compound & symmetry & case & functional & remark & highest-frequency Γ mode without LO–TO splitting [cm⁻¹] \\
\hline
Zr$_{2}$TaIn intermetallic & P4/mmm & - & PET-OMat-S (machine-learned potential) & without LO-TO splitting & 180 \\
calcium thorium fluoride CaThF$_{6}$ & Fm$\bar{3}$m & - & r2SCAN+D3(BJ) & without LO-TO splitting & 577 \\
Mo$_{2}$Cr$_{3}$Fe intermetallic & R$\bar{3}$m & at p = 12 GPa & PBEsol & without LO-TO splitting & 424 \\
B2 In1 Nb4 P1 & P$\bar{6}$m2 & - & PBEsol & without LO-TO splitting & 640 \\
Cd3 Mg2 S1 Te4 & R3m & - & PBEsol & without LO-TO splitting & 290 \\
Br5 Cl1 Cs2 Li4 & I$\bar{4}$2m & at p = 0.5 GPa & r2SCAN & without LO-TO splitting & 387 \\
Cd3 Pb1 S1 Te3 & P3m1 & keeping the Cd$_{3}$HgSTe$_{3}$ lattice & PBEsol & without LO-TO splitting & 276 \\
LaPtSi & I41md & -1.5% biaxial strain in the (001) plane, other dimensions held & HSE06 & without LO-TO splitting & 344 \\